Simulation summary

a-In-Ga-O (cation ratio In:Ga = 1:2), In atom (bonded to 5 O at 2.03 to 2.31 Å), non-defective cell, melt-quench realization 8 by r2SCAN with semicore states (remark: such values missed their lab check, which had only other elements; a learned potential made the glass; the sign means little, as η is near 1) → quadrupole coupling C_Q of ¹¹⁵In 213 MHz
3C-SiC(001)-2x1, H-covered except at the site, reaction C2H4(g) → C2H4* (addition to dangling bonds; one C atom bonds to each site) at the two atoms of one dimer (bare Si and bare Si), 1.52 nm² surface cell by HSE06-D3(BJ)//r2SCAN+rVV10 (remark: not checked against measurements; its electronic state is in doubt) → reaction energy (from the separated reactants to the product) -3.11 eV